formula	symmetry	case	theory	remark	result
Ni5PdSe2Te6	R3m	-	MACE-MPA-0 (machine-learned potential)	-	formation energy -0.27 eV per atom
Ba2TbNbO6	I4/m	(100) surface, 5.9 Å film	DFT (PBEsol)	-	electron affinity 2.15 eV
S6Se4Sn4Zr	P3m1	N-for-S substitution (site 4 of 6), on 1 of 18 sublattice sites	PET-OMat-S+D3(BJ) (machine-learned potential)	-	substitution energy 2.81 eV
CaZrO3	R3c	(11-20) surface, 5.6 Å film	r2SCAN meta-GGA	-	calculated band gap 4.03 eV
Ag2LaZn	R-3m	(11-20) face, d_slab = 11.4 Å	DFT-LDA	doubtful: it includes the strain energy of another functional's geometry	surface energy 1.13 J/m²
Mg2O3Sr	Immm	(100) face, d_slab = 8.3 Å	HSE06 hybrid DFT	-	mean distance to the nearest neighbour 2.066 Å; distance between the film's outermost nuclei 6.986 Å; shortest distance between two atoms 1.918 Å
Sr2CaWN4	Pmn21	neutral Sr-on-Ca antisite, 32-atom cell, from the pure elements	SevenNet-l3i5 (machine-learned potential)	-	formation energy 0.23 eV
InScSe3Zn	P2_1/m	-	r2SCAN meta-GGA	-	calculated band gap 1.15 eV
Ge3N4	-	(0001) slab, roughly 8 Å in thickness, outermost N sites occupied by As	HSE06 hybrid DFT	-	electron affinity 4.29 eV
N5NbTi2Zr2	R3m	-	r2SCAN meta-GGA	-	lattice constant a 3.118 Å; lattice constant c 38.33 Å
Cr	Im-3m	-	MS-B86bl	-	density of states within about 0.4 eV of the Fermi level 0.683 states/eV per atom
TeSe5	C2	(100) surface, 5.3 Å film	HSE06@PBE	-	calculated smallest direct gap 1.516 eV
Ba2O6TiZr	Fm-3m	In-for-Ti substitution, on 1 of 4 sublattice sites	DFT (PBEsol)	-	substitution energy 7.07 eV
Be2LiNaP2	P-3m1	Al-for-Be substitution, on 1 of 8 sublattice sites	HSE06 hybrid DFT	doubtful	net spin moment of the cell 0.000 μB; largest spin moment on one atom 0.000 μB
Ca3ZnMnO6	R-3c	Mg substituting for Zn, 1 in 4	r²SCAN+rVV10	not the ground state	calculated widest gap near the Fermi level 2.755 eV; calculated gap between filled and empty levels 2.755 eV
Co8Ga4Nb3Ta	Pm-3m	-	MACE-MPA-0 (machine-learned potential)	-	volume 13.1 Å³ per atom
Hf4Zr4CN7	Cm	neutral Zr vacancy (site 2 of 4), 48-atom cell, from the pure elements	DFT (PBEsol)	-	formation energy 3.28 eV
PtTe2	P-3m1	Ga substituting for Pt, 1 in 9	r2SCAN meta-GGA	-	density of states within about 0.4 eV of the Fermi level 0.342 states/eV per atom
GeS3Zn	R-3	-	PET-MAD-S 1.6+D3(BJ) (machine-learned potential)	-	volume 18.8 Å³ per atom
Ba5Bi2O2	C2/m	(010) face, d_slab = 5.5 Å	DFT (PBEsol)	-	calculated band gap 0.00 eV
MnO8Sb2Sn	Cmmm	(010) face, d_slab = 6.8 Å	r2SCAN meta-GGA	not the ground state	density of states within about 0.2 eV of the Fermi level 0.138 states/eV per atom; spin polarisation near the Fermi level 85.81 %; largest spin moment on one atom 4.274 μB
GaGe3Te4Y8	R-3m	neutral Y vacancy defect (next to 3 Ge and 3 Te), 32 atoms per supercell	DFT (PBEsol)	-	density of states within about 0.4 eV of the Fermi level 0.553 states/eV per atom
HfO8TiZr2	Imm2	(010) face, d_slab = 10.1 Å	HSE06 hybrid DFT	doubtful: a label or description may not fit the structure that was computed	ionization energy 8.23 eV
Pt2Rh	I4_1/amd	(001) face, d_slab = 5.8 Å	DFT (PBEsol)	-	surface energy 2.57 J/m²
Ir6Ti5V	Immm	(001) face, d_slab = 12.1 Å	vdW-DF-cx	doubtful	work function 4.00 eV
Cs2S4Zn3	Ibam	Ga-for-Zn substitution (site 2 of 2), on 1 of 12 sublattice sites	optPBE-vdW	doubtful: it includes the strain energy of another functional's geometry	substitution energy 1.32 eV
Ta4NbGe3	I4/mcm	(010) surface, 10.1 Å film	HSE06 hybrid DFT	-	work function 4.46 eV
AgInSn	R3m	-	MACE-MPA-0 (machine-learned potential)	-	shear modulus (Hill average) 6.93 GPa; Young's modulus (Hill average) 19.84 GPa; elastic constant C11 53.50 GPa; elastic constant C12 41.26 GPa; elastic constant C13 44.26 GPa; elastic constant C33 73.95 GPa
Pt2Se4Te2Zr	Cm	nanosheet, number of layers: 1	rVV10	doubtful	work function 4.91 eV
B2PSb	R3m	(11-20) face, d_slab = 10.4 Å	rSCAN	-	calculated band gap 0.20 eV
CuGaO4Sn2	C2/m	neutral O vacancy defect (next to 1 Cu, 2 Ga and 1 Sn), 32-atom host supercell, chemical potentials taken from the elemental phases	HSE06 hybrid DFT	doubtful: it includes the strain energy of another functional's geometry	formation energy 4.05 eV
AgAlLa4Zn2	R-3m	-	HSE06 hybrid DFT	-	calculated band gap 0.00 eV